When AuSn2 (R-3m) (+0.75% shear strain between [11-20] and [0001]) is calculated with optB88-vdW, the lowest optical phonon at the zone centre (negative if imaginary) is 82.56 cm⁻¹. When In3Al2GaSb6 (C2/m) is calculated with DFT-HSE06 (remark: without LO-TO splitting), the top optical phonon is 215 cm-1.